First-principles data

| compound | case | functional | remark | result |
|---|---|---|---|---|
| the reaction C2H4* → CH2CH* + H* on Ir(111) precovered with 3.9 CH3C per nm² | 1.03 nm² cell | r2SCAN+rVV10//rev-vdW-DF2 | the same calculation in rev-vdW-DF2 missed its lab check on clean surfaces' barriers | activation barrier relative to the adsorbed reactant 0.40 eV; reverse activation barrier from the separately adsorbed products 0.60 eV; TS energy shift, covered minus clean surface, gas-referenced 0.46 eV |
| elementary step SiH$_2$Cl$_2$* → SiHCl$_2$* + H* on the Ru/Si-terminated (110) surface of RuSi in the CsCl structure type | - | optB88-vdW//rev-vdW-DF2 | the same calculation in rev-vdW-DF2 missed its lab check; it probably has a faster way to split | activation barrier relative to the adsorbed reactant 0.28 eV; transition-state energy relative to the gas-phase reactant -1.23 eV |